DFT results

[hybrid DFT (HSE06)] bixbyite In2O3 (Ia-3), Os on In's site, on the In site with 6 O neighbours at a mean 2.18 Å, net spin 3 μB at charge +2 and 2 μB at charge +1 (remark: such values missed their lab check): reorganisation energy λ for q = +2, starting at the q = +1 equilibrium geometry = 0.77 eV, Huang-Rhys parameter for charge state +2, from the relaxed geometry of charge state +1 = 15, effective phonon frequency ħΩ for charge state +2 in the +2/+1 configuration coordinate diagram = 44 meV, reorganisation energy λ for q = +1, starting at the q = +2 equilibrium geometry = 0.73 eV, Huang-Rhys parameter for charge state +1, from the relaxed geometry of charge state +2 = 15, effective phonon frequency ħΩ for charge state +1 in the +2/+1 configuration coordinate diagram = 43 meV